{"compound": "Ge solute at the bcc Mo Σ5 (001) twist grain boundary", "system": "one segregated atom for every 0.99 nm² of boundary", "method": "RPBE", "remark": "the same calculation in r2SCAN missed its lab check", "ΔE_seg for the most stable segregation site, bulk Mo substitutional reference (negative = attractive) [eV]": -0.82}